First-principles data

the reaction CH3OH* + Br* → CH3O* + HBr* on Mo(110) precovered with 5.3 Br per nm², 1.12 nm² cell; optB88-vdW//rev-vdW-DF2 (remark: the same calculation in rev-vdW-DF2 missed its lab check on clean surfaces' barriers); ΔEa,app (covered − clean), with gas-phase reference states 0.75 eV